Computed values

crystal & symmetry & case & functional & remark & result \\
\hline
Mo2Se3Te & P3m1 & -2.4% biaxial strain in the (0001) plane & PBE+D2 & doubtful & directionally averaged hole effective mass (harmonic mean) 1.663 m0 \\
SnHfS$_{4}$ & P$\bar{3}$m1, no. 164 & +1.6% axial strain in the [11$\bar{2}$0] direction & r2SCAN & - & directionally averaged hole effective mass (harmonic mean) 0.909 m0 \\
SnC & R3m, no. 160 & under biaxial strain of +0.75% in the (0001) plane & PBE & - & directionally averaged hole effective mass (harmonic mean) 0.161 m0; energy difference ΔE with respect to the unstrained lattice 1.717 meV/atom; ⟨σ$_{∥}$⟩ (tension positive) 2.216 GPa \\
ordered W$_{0.5}$Mo$_{0.5}$Se$_{2}$ & - & isolated sheet, strained -1.6% along both in-plane axes & GFN1-xTB (tight binding) & - & directionally averaged hole effective mass (harmonic mean) 0.994 m0; energy difference ΔE with respect to the unstrained lattice 5.662 meV/atom; average in-plane stress (tensile positive) -1.837 N/m \\
NiKPS$_{4}$ & P4$_{2}$/mnm, no. 136 & under biaxial strain of +3% in the (001) plane, other dimensions fixed & PBE & doubtful & directionally averaged hole effective mass (harmonic mean) 4.638 m0 \\
MgSc6HfO12 & C2 & -1.5% biaxial strain in the (001) plane, other dimensions held & PW91 & - & directionally averaged hole effective mass (harmonic mean) 2.857 m0 \\
Si$_{3}$CO$_{8}$ & C2, no. 5 & under biaxial strain of -0.75% in the (001) plane & PBEsol & - & directionally averaged hole effective mass (harmonic mean) 2.206 m0; energy difference ΔE with respect to the unstrained lattice 0.413 meV/atom; ⟨σ$_{∥}$⟩ (tension positive) -0.786 GPa \\
YGa3Al4N8 & Pm & - & PBEsol & - & directionally averaged hole effective mass (harmonic mean) 2.507 m0 \\
YScGaN3 & Imm2 & - & PW91 & - & directionally averaged hole effective mass (harmonic mean) 0.487 m0 \\
Hf2N2O & Cm & +4.5% shear strain between [010] and [100] & PBEsol & - & directionally averaged hole effective mass (harmonic mean) 1.141 m0; energy difference ΔE with respect to the unstrained lattice 10.71 meV/atom; shear component of the stress tensor 6.532 GPa \\
ordered InGa$_{0.5}$Al$_{0.5}$O$_{3}$ & R3, no. 146 & - & LDA & - & directionally averaged hole effective mass (harmonic mean) 1.920 m0 \\
Ruddlesden-Popper Sr2SnO4 & I4/mmm & +2% biaxial strain in the (100) plane & r²SCAN+rVV10 & - & directionally averaged hole effective mass (harmonic mean) 1.394 m0 \\
Mg2Zn3O5 & Imm2 & - & PBEsol & - & directionally averaged hole effective mass (harmonic mean) 1.195 m0 \\
ZrMg$_{2}$SiO$_{6}$ & R3, no. 146 & - & PBE+U & doubtful & directionally averaged hole effective mass (harmonic mean) 2.562 m0 \\
wurtzite MgTe & - & - & PBEsol & - & directionally averaged hole effective mass (harmonic mean) 0.443 m0 \\
tetragonal SnSrO$_{3}$ & I4/mcm, no. 140 & under biaxial strain of +3% in the (100) plane, other dimensions fixed & PBEsol & doubtful & directionally averaged hole effective mass (harmonic mean) 1.689 m0 \\
ordered Ga$_{0.5}$Al$_{0.5}$Sb$_{0.5}$As$_{0.5}$ & R3m, no. 160 & - & r2SCAN & - & directionally averaged hole effective mass (harmonic mean) 0.147 m0 \\
Sn$_{3}$CdO$_{4}$ & - & isolated sheet, in the unit cell of MgSn$_{3}$O$_{4}$ & PBEsol & - & directionally averaged hole effective mass (harmonic mean) 8.060 m0 \\
ordered Sn$_{0.1}$Si$_{0.4}$Ge$_{0.5}$ & I$\bar{4}$, no. 82 & +0.5% axial strain in the [001] direction & GFN1-xTB (tight binding) & - & directionally averaged hole effective mass (harmonic mean) 0.167 m0; energy difference ΔE with respect to the unstrained lattice 0.135 meV/atom; uniaxial normal stress (compression negative) 0.358 GPa \\
WSe$_{3}$ & P4/ncc, no. 130 & under biaxial strain of -0.5% in the (001) plane & r²SCAN+rVV10 & - & directionally averaged hole effective mass (harmonic mean) 1.381 m0 \\
SnGeSiO$_{6}$ & P2, no. 3 & - & PBE & doubtful & directionally averaged hole effective mass (harmonic mean) 2.997 m0 \\
SbIn$_{3}$O$_{6}$ & R3, no. 146 & - & PBEsol & - & directionally averaged hole effective mass (harmonic mean) 1.813 m0 \\
NbBiLi$_{2}$O$_{6}$ & Amm2, no. 38 & +3% axial strain in the [010] direction & PBE & - & directionally averaged hole effective mass (harmonic mean) 2.994 m0; energy difference ΔE with respect to the unstrained lattice 1.915 meV/atom; uniaxial normal stress (compression negative) 1.402 GPa \\
ordered Hf$_{0.5}$Zr$_{0.5}$GeO$_{4}$ & I$\bar{4}$, no. 82 & - & PBE & doubtful & directionally averaged hole effective mass (harmonic mean) 1.488 m0 \\
ordered Cd$_{0.5}$Zn$_{0.5}$S & P3m1, no. 156 & under biaxial strain of -2.4% in the (10$\bar{1}$0) plane & r2SCAN & - & directionally averaged hole effective mass (harmonic mean) 0.576 m0; energy difference ΔE with respect to the unstrained lattice 9.289 meV/atom; ⟨σ$_{∥}$⟩ (tension positive) -2.610 GPa \\
GaIn$_{2}$N$_{3}$ & I4/mmm, no. 139 & in the unit cell of Sc$_{2}$GaN$_{3}$ & PBE & - & directionally averaged hole effective mass (harmonic mean) 0.882 m0 \\
Tl$_{3}$AsS$_{3}$ & R3m, no. 160 & at 0.5 GPa & GLLB-SC & - & directionally averaged hole effective mass (harmonic mean) 0.447 m0 \\
Ag3SBr & R32 & - & r2SCAN & - & directionally averaged hole effective mass (harmonic mean) 1.273 m0; energy difference ΔE with respect to the R3 phase 10.02 meV/atom \\
ordered Sc$_{0.5}$In$_{0.5}$N & P4/nmm, no. 129 & - & WC & - & directionally averaged hole effective mass (harmonic mean) 0.494 m0 \\
ordered Hf$_{0.25}$Zr$_{0.75}$O$_{2}$ & P1, no. 1 & - & PBE & doubtful & directionally averaged hole effective mass (harmonic mean) 2.529 m0 \\
AlNO4 & P3121 & +1.5% shear strain between [0001] and [1-100] & r2SCAN & doubtful & directionally averaged hole effective mass (harmonic mean) 6.310 m0 \\
ordered Ge$_{0.25}$Si$_{0.75}$ & P3m1, no. 156 & under biaxial strain of +1.5% in the (0001) plane & GFN1-xTB (tight binding) & - & directionally averaged hole effective mass (harmonic mean) 0.311 m0; energy difference ΔE with respect to the unstrained lattice 5.322 meV/atom; ⟨σ$_{∥}$⟩ (tension positive) 2.454 GPa \\